Task: estimate the HSE06 hybrid DFT result for MoTi₂Se₂Te₄ [No. 156] (remark: doubtful: it includes the strain energy of another functional's geometry).
Answer: formation energy -0.70 eV per atom

Q: What does r2SCAN meta-GGA give for Hg₃Cd₂Se₅ [No. 119]?
A: The formation energy is -0.46 eV per atom.

Q: What does GGA-PBEsol give for SnZr₃Si [No. 65]?
A: The formation energy is -0.76 eV per atom.

Q: What does r2SCAN meta-GGA give for Mg₂Hg₂SeTe₃ [No. 156]?
A: The formation energy is -0.62 eV per atom.